DFT results

| Formula | Space group | Theory | Energy of mixing from Ti2RuNiBi2 and Ti2RuPtBi2 in the I-42d structure [meV/atom] |
|---|---|---|---|
| Ti4Ru2NiPtBi4 | I-4, tetragonal | hybrid DFT (HSE06) | -0.173 |